Computed values

According to LDA, the (11$\bar{2}$0) trigonal Al$_4$AsSb$_3$ surface (P3m1, trigonal) (d$_{slab}$ = 10.6 Å) (remark: doubtful: it includes the strain energy of another functional's geometry) has a surface energy of 0.7 J m⁻².
According to HSE12, triclinic AlGa$_3$Se$_2$S$_2$Te$_2$ (P1, triclinic) has a median ħω of optical transitions of 6.467 eV.
According to r2SCAN, neutral Se$_\text{Sn}$ in a sheet of Pd$_5$SnSe$_2$ (simulation box of 32 atoms) has a thickness d from the bottommost to the topmost atom of 6.907 Å, a mean outward displacement of first-shell atoms from the defect site of 0.017 Å and a maximum change in position of a host atom of 0.094 Å.
According to r²SCAN+D3(BJ), monoclinic ZrSn$_3$S$_8$ (Cm, monoclinic) has a mixing energy relative to SnS$_2$ and ZrS$_2$ in the P63mc structure of 33.32 meV/atom.